DFT results

| Formula | Case | Functional | Remark | NQCC C_Q for ¹⁷O [MHz] |
|---|---|---|---|---|
| a-InGaZnO₄ cooled at a rate of 270 × 10¹² K/s | O atom (bonded to 2 In and 1 Ga; 3.20 Å from the defect) at interstitial H (charge +1; as a hydroxyl; nearest metals Ga at 2.4 Å, Ga at 2.6 Å, In at 2.7 Å, In at 2.8 Å and Ga at 2.9 Å) | LAK on r²SCAN geometries | such values missed their lab check; a learned potential made the glass; the sign means little, as η is near 1 | -4.15 |